First-principles data

Crystal	Symmetry	Case	Method	Result
LiGeCl3	R3c	-	a photovoltaic cell's simulation (drift-diffusion, with HSE06's gap and AMSET on r2SCAN's bands)	cell efficiency under the lamp 0 %
BaAs2	Pc	-	a photovoltaic cell's simulation (drift-diffusion, with HSE06's gap and AMSET on r2SCAN's bands)	cell efficiency under the lamp 0.313 %; fill factor under the lamp 28 %; short-circuit current per watt under the lamp 462 mA/W; open-circuit voltage under the lamp 0.02 V
Ba3Si2As4	C2/c	-	a photovoltaic cell's simulation (drift-diffusion, with HSE06's gap and AMSET on r2SCAN's bands)	cell efficiency under the lamp 12.1 %; fill factor under the lamp 65 %; short-circuit current per watt under the lamp 464 mA/W; open-circuit voltage under the lamp 0.40 V
Sr3Si2As4	C2/c	-	a photovoltaic cell's simulation (drift-diffusion, with HSE06's gap and AMSET on r2SCAN's bands)	cell efficiency under the lamp 13.7 %; fill factor under the lamp 71 %; short-circuit current per watt under the lamp 350 mA/W; open-circuit voltage under the lamp 0.55 V
Cu2InGaTe4	I-4	-	a photovoltaic cell's simulation (drift-diffusion, with HSE06's gap and AMSET on r2SCAN's bands)	cell efficiency under the lamp 7.56 %; fill factor under the lamp 59 %; short-circuit current per watt under the lamp 438 mA/W; open-circuit voltage under the lamp 0.29 V
CdAlSbTe	R3m	-	a photovoltaic cell's simulation (drift-diffusion, with HSE06's gap and AMSET on r2SCAN's bands)	cell efficiency under the lamp 22.4 %; fill factor under the lamp 75 %; short-circuit current per watt under the lamp 456 mA/W; open-circuit voltage under the lamp 0.66 V
MgCdTe2	P-4m2	light: lamp, lifetime: 1, gap: G0W0, bands: semilocal	a photovoltaic cell's simulation (drift-diffusion, with G0W0's gap and AMSET on r2SCAN's bands)	cell efficiency under the lamp 4.8 %; open-circuit voltage under the lamp 1.52 V; short-circuit current per watt under the lamp 37 mA/W; fill factor under the lamp 85 %
Cd2ZnS3	Cmc21	light: lamp, lifetime: 1, gap: HSE06, bands: semilocal	a photovoltaic cell's simulation (drift-diffusion, with HSE06's gap and AMSET on r2SCAN's bands)	cell efficiency under the lamp 5.3 %; open-circuit voltage under the lamp 1.46 V; short-circuit current per watt under the lamp 44 mA/W; fill factor under the lamp 84 %
RuSi4P4	P1	light: lamp, lifetime: 1, gap: G0W0, bands: semilocal	a photovoltaic cell's simulation (drift-diffusion, with G0W0's gap and AMSET on r2SCAN's bands)	cell efficiency under the lamp 3.82 %; open-circuit voltage under the lamp 0.83 V; short-circuit current per watt under the lamp 60 mA/W; fill factor under the lamp 77 %
BiSiTe3	P-31m	-	a photovoltaic cell's simulation (drift-diffusion, with HSE06's gap and AMSET on r2SCAN's bands)	cell efficiency under the lamp 0 %
MgHg2Se3	Imm2	-	a photovoltaic cell's simulation (drift-diffusion, with HSE06's gap and AMSET on r2SCAN+U's bands)	cell efficiency under the lamp 1.591 %; fill factor under the lamp 39 %; short-circuit current per watt under the lamp 396 mA/W; open-circuit voltage under the lamp 0.10 V
CdAs2	I4122	-	a photovoltaic cell's simulation (drift-diffusion, with HSE06's gap and AMSET on r2SCAN's bands)	cell efficiency under the lamp 1.44 %; fill factor under the lamp 38 %; short-circuit current per watt under the lamp 391 mA/W; open-circuit voltage under the lamp 0.10 V
ordered Cd0.5Zn0.5Te	I-42d	-	a photovoltaic cell's simulation (drift-diffusion, with HSE06's gap and AMSET on r2SCAN's bands)	cell efficiency under the lamp 24.7 %; fill factor under the lamp 76 %; short-circuit current per watt under the lamp 450 mA/W; open-circuit voltage under the lamp 0.72 V
Cd2ZnSe3	Cmc21	light: lamp, lifetime: 1, gap: HSE06, bands: semilocal	a photovoltaic cell's simulation (drift-diffusion, with HSE06's gap and AMSET on r2SCAN's bands)	cell efficiency under the lamp 28.5 %; open-circuit voltage under the lamp 0.82 V; short-circuit current per watt under the lamp 447 mA/W; fill factor under the lamp 78 %
anti-Ruddlesden–Popper Ca4As2O	I4/mmm	-	a photovoltaic cell's simulation (drift-diffusion, with HSE06's gap and AMSET on r2SCAN's bands)	cell efficiency under the lamp 11.54 %; fill factor under the lamp 80 %; short-circuit current per watt under the lamp 158 mA/W; open-circuit voltage under the lamp 0.92 V